Computed values

With hybrid DFT (HSE06), we obtain for KNa3WO5 (C2/m) a calculated Eg (direct) of 5.39 eV.
Calculations on rubidium hexafluorophosphate (R-3) with r²SCAN0 yield a calculated Eg (direct) of 11.55 eV, a ρ_calc of 3.41 g/cm^3 and an E_hull (compound itself excluded from the hull) of -230 meV atom⁻¹.
Calculations on Co3CrO4(OH)4 (P212121) with hybrid DFT (HSE06) yield a calculated Eg (direct) of 3.50 eV.
With hybrid DFT (HSE06), we obtain for tripotassium orthovanadate (P-1) a calculated Eg (direct) of 5.69 eV.
With DFT (r2SCAN), we obtain for Mn4OF6 (P42/nmc) a calculated Eg (direct) of 2.53 eV.
In the lab, RuSb2Te (skutterudite, Im-3) shows a band gap of 1.2 eV. With hybrid DFT (HSE06), we obtain for RuSb2Te (P-1) a calculated Eg (direct) of 0.57 eV.
As measured, PbF2 (CaF2 type, Fm-3m) has a band gap of 5.0 eV (approximate). Calculations on plumbous fluoride (Fddd) with DFT (PBE) yield a calculated Eg (direct) of 3.43 eV.
Calculations on lithium aluminum hexafluoride (P21/c) with DFT (r2SCAN) yield a calculated Eg (direct) of 9.45 eV.